Computed values

At the r2SCAN+D3(BJ) level, CdO (No. 225) (-0.8% strain applied along the [001] axis) (remark: doubtful: the gap is so narrow that the bands may be crossed or inverted) shows a theoretical E_gap of 0.06 eV. In the lab, unstrained CdO (Fm-3m) shows an optical gap of 2.2 eV. According to HSE06, PtPdTe4 (No. 164) has a theoretical E_gap of 0.00 eV. According to r2SCAN+D3(BJ), InGaTe3 (No. 36) has a theoretical E_gap of 0.83 eV. According to LDA, La2PdZnAs2O2 (No. 115) (+1.6% strain applied along the [100] axis) has a theoretical E_gap of 0.00 eV. At the HSE06 level, zinc-blende ZnS (F-43m) (+1.5% shear strain between [110] and [001]) shows a theoretical E_gap of 3.35 eV. As measured, unstrained ZnS (β, F-43m) has a band gap of 3.6 eV (0 K). According to PBEsol, Rb2NaP (No. 194) ((0001) biaxial strain, ε = +0.75%) has a theoretical E_gap of 0.29 eV. At the HSEsol level, C49 HfSi2 shows a theoretical E_gap of 0.00 eV. As measured, it has a band gap of 0 eV (metallic, no gap). According to DD-PBE0, YGaTe3 (No. 36) has a theoretical E_gap of 1.01 eV.